Calculated properties

Within DFT-PBEsol, tetragonal CaNi2O4 (I41/a) (biaxial ε∥ = +3.6%, (001) plane) is found to have a relative change in the (001) interplanar spacing of -1.990 %.
orthorhombic In5AlSb2As4 (Pmm2) was studied in DFT-PBEsol, where its E_f equals -0.17 eV atom⁻¹.
Within DFT-PBEsol, InGaAlP3 (P63mc) is found to have a single-crystal elastic constant C13 of 39.47 GPa, a single-crystal elastic constant C33 of 165.1 GPa, a single-crystal elastic constant C44 of 33.03 GPa, a νH of 0.277, a theoretical Vickers hardness (Hv, empirical model) of 6.171 GPa and an isotropic aggregate VP of 5.868 km s⁻¹.
Within DFT-PBE, AgLuO2 (R-3m) is found to have an electron effective mass m* of 0.24 m0.
monoclinic HfZrNb2N4 (P2/m) (biaxial ε∥ = +0.8%, (001) plane) was studied in DFT-PBEsol, where its a-axis lattice constant equals 5.481 Å, its unit cell dimension b equals 3.176 Å, its c-axis length equals 5.423 Å, its ρ_calc equals 9.567 g/cm3, its mean nearest-neighbour (NN) spacing equals 2.222 Å and its minimum first-shell coordination distance d_min of Hf equals 2.214 Å.
Within MACE-MPA-0 (machine-learned potential), hexagonal Lu2InGaO6 (P-6m2) is found to have a single-crystal elastic constant C44 of 84.61 GPa, a νH of 0.315, an isotropic aggregate VP of 5.561 km s⁻¹, an isotropic aggregate VS of 2.891 km s⁻¹ and a θD from elastic constants of 408.9 K.
Within SevenNet-l3i5+D3(BJ) (machine-learned potential), rhombohedral ordered Sc0.8Al0.2N (R-3m) (remark: without LO-TO splitting) is found to have an ω_max(Γ) of 764 cm^-1.
tetragonal Co2ZrSi2 (I4/mmm) was studied in DFT-PBE, where its density of states within about 0.2 eV of the Fermi energy equals 0.524 states/eV per atom.
YAgO2 (P63/mmc) was studied in DFT-PBEsol, where its computed bandgap energy equals 2.51 eV.
orthorhombic Ti3WSi4 (Pmmm) was studied in PET-OMAD-S (machine-learned potential) (remark: without LO-TO splitting), where its ω_max(Γ) equals 417 cm^-1.
Within GW (G0W0@PBE), tetragonal Ga2AlSb3 (I-4m2) is found to have a computed min. direct gap of 0.764 eV.
Within PET-OMAD-S (machine-learned potential), monoclinic TiHfCN (Cm) (uniaxially strained by +0.75% along [010]) is found to have an E(ε) − E(0) of 0.746 meV per atom and a σ_uniaxial (tensile > 0) of 2.937 GPa.